DFT results

[r²SCAN ΔSCF] ordered Hf₀.₅Zr₀.₅O₂ (space group Pc, no. 7), pair made of carbon replacing oxygen and titanium replacing hafnium, polar orthorhombic phase, Hf and Zr in alternate (001) planes, charge -2, on the O site with 2 Hf at 2.12 to 2.24 Å and 2 Zr at 2.15 to 2.26 Å, atom: Ti with 1 C at 1.88 Å and 6 O at 2.03 to 2.40 Å, part of the defect (remark: such values missed their lab check, which had only other elements): core-level Ti 2p binding-energy shift (relative to Ti on Hf's site at charge 0) = -2.22 eV, initial-state part of the Ti 2p shift (relative to Ti on Hf's site at charge 0) = -1.98 eV, final-state (screening) part of the Ti 2p shift (relative to Ti on Hf's site at charge 0) = -0.24 eV